crystal & symmetry & system & theory & result & measured \\
\hline
vanadium-gallium (V$_{3}$Ga) & Pm-3n & lattice parameters set to Mo$_{3}$Ga values & r2SCAN meta-GGA & calculated energy gap 0.0 eV & unstrained V3Ga (β, Cr3Si type, Pm-3n): band gap = 0 eV (a metal, no gap) \\
AgBC$_{4}$PN$_{3}$ & R3m & +1.2% [11-20] uniaxial strain & PBE0-1/3 & calculated energy gap 6.4 eV & - \\
MgCu4Sn-type Ni$_{4}$LuMg & - & - & DFT-LDA & mean density of states in a window of roughly ±0.2 eV centred on E$_{F}$ 0.805 states/eV per atom & - \\
Tl$_{2}$TeCl$_{4}$I$_{2}$ & I4/m & - & PET-OMat-S (machine-learned potential) & wavenumber of the lowest-lying optical phonon at the Brillouin zone centre (negative if imaginary) 15.88 cm-1 & - \\